Computed values

crystal & case & functional & remark & result \\
\hline
Ru at the Σ3 (112)[1-10] symmetric tilt grain boundary in bcc Mo & one solute atom per 0.73 nm² & RPBE & only its sign in r2SCAN was checked against measurements & Rice-Wang change in the work of separation per solute atom (negative if embrittling) (solute at its most stable site on either fracture surface) -0.32 eV \\
Mn at the Σ5 (310)[001] symmetric tilt grain boundary in fcc Cu & one solute atom per 0.81 nm² & GGA-PBEsol & only its sign in r2SCAN was checked against measurements & Rice-Wang change in the work of separation per solute atom (negative if embrittling) (solute left where the cleavage finds it) 0.49 eV \\
Ag at the (10-12)[1-210] symmetric tilt grain boundary in hcp Ru & one solute atom per 0.69 nm² & r²SCAN & only its sign was checked against measurements & Rice-Wang change in the work of separation per solute atom (negative if embrittling) (solute at its most stable site on either fracture surface) -1.87 eV; change in the work of separation per area (solute at its most stable site on either fracture surface) -0.44 J/m² \\